[PBEsol] Mo3Pd (Pm-3n), on the lattice of Nb3Pd: D(E) averaged from about 0.2 eV below to about 0.2 eV above EF = 1.174 states/eV per atom, Voigt–Reuss–Hill shear modulus = 52.92 GPa, E_Hill = 142.4 GPa, elastic constant C11 = 297.4 GPa, elastic constant C12 = 82.05 GPa, elastic constant C44 = 31.47 GPa
[rSCAN] monoclinic ordered W0.6Mo0.4N (Cm), -0.5% (001) biaxial strain: D(E) averaged from about 0.2 eV below to about 0.2 eV above EF = 0.514 states/eV per atom
[rev-vdW-DF2] trigonal MoTa2S2Se4 (P3m1): D(E) averaged from about 0.2 eV below to about 0.2 eV above EF = 0.550 states/eV per atom
[PBEsol] monoclinic InAg2Ni3 (C2), at p = 10 GPa: D(E) averaged from about 0.2 eV below to about 0.2 eV above EF = 0.711 states/eV per atom
[r2SCAN+rVV10] hexagonal titanium diboride, +3.38% shear, axes [1-100] and [11-20]: D(E) averaged from about 0.2 eV below to about 0.2 eV above EF = 0.126 states/eV per atom, elastic strain energy = 9.331 meV per atom, shearing stress (τ) = 10.43 GPa
[BEEF-vdW] Sc4FeCo (P4/mmm): D(E) averaged from about 0.2 eV below to about 0.2 eV above EF = 0.601 states/eV per atom, spin polarization near EF = 19.59 %, maximum local spin moment = 0.896 μB
[SCAN+rVV10] monoclinic HgCu2GeSe3Te (Cm): D(E) averaged from about 0.2 eV below to about 0.2 eV above EF = 0.055 states/eV per atom
[r2SCAN] orthorhombic AgPd2La2 (Cmmm), -2% (001) biaxial strain: D(E) averaged from about 0.2 eV below to about 0.2 eV above EF = 0.661 states/eV per atom, elastic strain energy = 7.600 meV per atom, half-trace of the in-plane stress tensor (compression negative) = -2.429 GPa
[PBEsol] Hf3RhMn2Al3 (P-62m): D(E) averaged from about 0.2 eV below to about 0.2 eV above EF = 0.779 states/eV per atom, spin polarization near EF = -8.58 %, Voigt–Reuss–Hill shear modulus = 46.91 GPa, E_Hill = 125.5 GPa, elastic constant C11 = 196.2 GPa, elastic constant C12 = 94.91 GPa
[vdW-DF] tetragonal AlPd7 (I4/mmm), constrained to the Ag7Al lattice: D(E) averaged from about 0.2 eV below to about 0.2 eV above EF = 1.267 states/eV per atom
[r2SCAN+SOC] tetragonal ditungsten boride (W2B) (I4/mcm), at p = 3 GPa: D(E) averaged from about 0.2 eV below to about 0.2 eV above EF = 0.516 states/eV per atom
[PBEsol] tetragonal Mo2B (I4/mcm), +0.5% biaxial strain in the (001) plane: D(E) averaged from about 0.2 eV below to about 0.2 eV above EF = 0.711 states/eV per atom, elastic strain energy = 0.958 meV per atom, half-trace of the in-plane stress tensor (compression negative) = 2.550 GPa
[r2SCAN] Mg2Fe2Ge2N (C2/m): D(E) averaged from about 0.2 eV below to about 0.2 eV above EF = 0.452 states/eV per atom
[LAK] tetragonal Al4Ru5Ti (P4/mmm), at p = 2.5 GPa: D(E) averaged from about 0.2 eV below to about 0.2 eV above EF = 0.670 states/eV per atom
[r2SCAN] Sc5Sb4Se (I4/m), +1.5% uniaxial strain along [100], other dimensions held: D(E) averaged from about 0.2 eV below to about 0.2 eV above EF = 0.265 states/eV per atom, elastic strain energy = 2.400 meV per atom, σ (uniaxial, tension positive) = 2.116 GPa
[HSE06] monoclinic NiPtCo6 (C2/m): D(E) averaged from about 0.2 eV below to about 0.2 eV above EF = 0.377 states/eV per atom, spin polarization near EF = -47.41 %, maximum local spin moment = 2.082 μB
[rev-vdW-DF2] rhombohedral titanium diselenide (TiSe2) (R3m), at p = 0.5 GPa: D(E) averaged from about 0.2 eV below to about 0.2 eV above EF = 0.635 states/eV per atom, average Fermi velocity = 1.785 10⁵ m/s
[r2SCAN] TaV2 (Cmmm), +0.8% uniaxial strain along [100]: D(E) averaged from about 0.2 eV below to about 0.2 eV above EF = 1.525 states/eV per atom, elastic strain energy = 0.457 meV per atom, σ (uniaxial, tension positive) = 0.983 GPa
[SCAN+rVV10] monoclinic scandium diboride (ScB2) (C2/m), constrained to the ScC2 lattice: D(E) averaged from about 0.2 eV below to about 0.2 eV above EF = 0.377 states/eV per atom
[TASK] ReSn2S2Se4 (P3m1): D(E) averaged from about 0.2 eV below to about 0.2 eV above EF = 0.228 states/eV per atom
[BEEF-vdW] orthorhombic NbGeO4 (Cmmm), +2% (001) biaxial strain: D(E) averaged from about 0.2 eV below to about 0.2 eV above EF = 0.274 states/eV per atom, elastic strain energy = 9.966 meV per atom, half-trace of the in-plane stress tensor (compression negative) = 7.337 GPa
[rVV10] trigonal NbHfSe2Te2 (P3m1): D(E) averaged from about 0.2 eV below to about 0.2 eV above EF = 0.582 states/eV per atom
[WC] orthorhombic MoTa4Zr (Amm2), -3% (010) biaxial strain: D(E) averaged from about 0.2 eV below to about 0.2 eV above EF = 1.324 states/eV per atom
[r2SCAN] orthorhombic Ag2Se3 (Immm): D(E) averaged from about 0.2 eV below to about 0.2 eV above EF = 0.321 states/eV per atom
[OFR2] Au2Pd4Sn3 (P-1), on the lattice of Au2Ag4Sn3: D(E) averaged from about 0.2 eV below to about 0.2 eV above EF = 0.438 states/eV per atom
[PBEsol] tetragonal Ag5Cd4 (I4/mmm): D(E) averaged from about 0.2 eV below to about 0.2 eV above EF = 0.276 states/eV per atom
[MS2] hexagonal Cu5Ag (P-62m): D(E) averaged from about 0.2 eV below to about 0.2 eV above EF = 0.311 states/eV per atom
[MGGAC] tetragonal MnW2Ti (P4/nmm), -1.2% (001) biaxial strain: D(E) averaged from about 0.2 eV below to about 0.2 eV above EF = 0.520 states/eV per atom
[PBEsol] Cs3Rb3Bi2 (P3m1), +1.6% biaxial strain in the (0001) plane: D(E) averaged from about 0.2 eV below to about 0.2 eV above EF = 0.672 states/eV per atom, elastic strain energy = 1.824 meV per atom, half-trace of the in-plane stress tensor (compression negative) = 0.350 GPa
[vdW-DF-cx] Ba2LaCoO6 (Fm-3m): D(E) averaged from about 0.2 eV below to about 0.2 eV above EF = 0.543 states/eV per atom, spin polarization near EF = -99.00 %, maximum local spin moment = 1.295 μB
[PBEsol] rhombohedral Rh3ReCa2 (R-3m): D(E) averaged from about 0.2 eV below to about 0.2 eV above EF = 0.542 states/eV per atom
[r2SCAN] trigonal Bi2ScLi3 (P-3m1), constrained to the Li3YBi2 lattice: D(E) averaged from about 0.2 eV below to about 0.2 eV above EF = 0.109 states/eV per atom